First-principles data

## Ga3Al2Sb5 in Cm, neutral Sb vacancy (site 4 of 5), 30-atom cell
vdW-DF-cx results
remark: doubtful
net spin moment of the cell: 0.292 μB
largest spin moment on one atom: 0.070 μB

## GeSe (germanium(II) selenide), aluminum at the germanium position in a sheet, doped with 25% aluminum
DFT (PBE) results
remark: doubtful
net spin moment of the cell: 0.250 μB
largest spin moment on one atom: 0.055 μB

## Bi₂SbTe₃ in P3m1, neutral bismuth-site vacancy (site 3 of 4), simulation box of 36 atoms
PBE+D3(BJ) results
net spin moment of the cell: 0.999 μB
largest spin moment on one atom: 0.090 μB

## Al₅InP₃As₃ in Cm, silicon at the arsenic position (site 2 of 2), doped with 11.1% silicon
HSE06 hybrid DFT results
remark: doubtful
net spin moment of the cell: 0.498 μB
largest spin moment on one atom: 0.069 μB

## TiSiO4 in F-43m, Al substituting for Ti, 1 in 4
DFT (PBEsol) results
remark: doubtful
net spin moment of the cell: 0.184 μB
largest spin moment on one atom: 0.019 μB

## rokühnite (H₄FeO₂Cl₂), neutral oxygen-site vacancy, simulation box of 36 atoms
DFT (PBE) results
net spin moment of the cell: 16 μB
largest spin moment on one atom: 3.585 μB

## NaAgTa₂S₆ in C2/m, tungsten at the tantalum position, sublattice concentration 1/6
DFT (PBE) results
remark: doubtful
net spin moment of the cell: 0.184 μB
largest spin moment on one atom: 0.093 μB

## InGa₃SeS₃ in P3m1, bismuth at the selenium position, sublattice concentration 1/4
PBE+D3(BJ) results
remark: doubtful: the moment doesn't fit the electron count, so bands are partly filled on this k-mesh
net spin moment of the cell: 0.556 μB
largest spin moment on one atom: 0.168 μB

## Ba2ZrTiO6 in Fm-3m, N substituting for O, 16.7% N
mBJ results
net spin moment of the cell: 1 μB
largest spin moment on one atom: 0.739 μB

## CdMnTi₂O₆ in Pc, gallium at the cadmium position, sublattice concentration 1/4
r2SCAN meta-GGA results
remark: not the ground state; doubtful: the moment doesn't fit the electron count, so bands are partly filled on this k-mesh
net spin moment of the cell: 19.97 μB
largest spin moment on one atom: 4.119 μB

## InGaAlN₃ in P3m1, carbon at the nitrogen position (next to 1 Al and 3 Ga), doped with 16.7% carbon
DFT-LDA results
remark: doubtful
net spin moment of the cell: 0.103 μB
largest spin moment on one atom: 0.070 μB

## GaAs (gallium monoarsenide), neutral gallium-site vacancy, simulation box of 32 atoms
DFT (PBEsol) results
remark: doubtful: the moment doesn't fit the electron count, so bands are partly filled on this k-mesh
net spin moment of the cell: 1.648 μB
largest spin moment on one atom: 0.085 μB